Compound & Case & Theory & Result \\
\hline
gaseous MoO(NH2) & name: amidooxomolybdenum & ωB97M-V//ωB97X-D3(BJ) & Mo 5s character of the orbital vacated on vertical ionization 46 %; Mo 4d character of the orbital vacated on vertical ionization 30 %; O 2p character of the orbital vacated on vertical ionization 15 %; share of the vertical-ionization hole orbital not accounted for by the isolated atoms' occupied shells 9 %; √⟨r²⟩ of the orbital emptied upon vertical ionization 1.7 angstrom \\
gaseous Mo(NMe2)2 & name: bis(dimethylamido)molybdenum & ωB97M-V//ωB97X-D3(BJ) & Mo 5s character of the orbital vacated on vertical ionization 39 %; Mo 4d character of the orbital vacated on vertical ionization 31 %; N 2p character of the orbital vacated on vertical ionization 21 %; share of the vertical-ionization hole orbital not accounted for by the isolated atoms' occupied shells 5 %; √⟨r²⟩ of the orbital emptied upon vertical ionization 1.9 angstrom \\
gaseous MoOBr & name: bromooxomolybdenum & ωB97M-V//ωB97X-D3(BJ) & Mo 5s character of the orbital vacated on vertical ionization 39 %; Mo 4d character of the orbital vacated on vertical ionization 34 %; O 2p character of the orbital vacated on vertical ionization 17 %; share of the vertical-ionization hole orbital not accounted for by the isolated atoms' occupied shells 8 %; √⟨r²⟩ of the orbital emptied upon vertical ionization 1.6 angstrom \\
gaseous MoF & name: molybdenum monofluoride & ωB97M-V//ωB97X-D3(BJ) & Mo 5s character of the orbital vacated on vertical ionization 62 %; Mo 4d character of the orbital vacated on vertical ionization 30 %; share of the vertical-ionization hole orbital not accounted for by the isolated atoms' occupied shells 6 %; √⟨r²⟩ of the orbital emptied upon vertical ionization 1.7 angstrom \\
gaseous Mo(NtBu)(NMe2) & name: (tert-butylimido)(dimethylamido)molybdenum & ωB97M-V//ωB97X-D3(BJ) & Mo 5s character of the orbital vacated on vertical ionization 46 %; Mo 4d character of the orbital vacated on vertical ionization 41 %; N 2p character of the orbital vacated on vertical ionization 5 %; √⟨r²⟩ of the orbital emptied upon vertical ionization 1.7 angstrom \\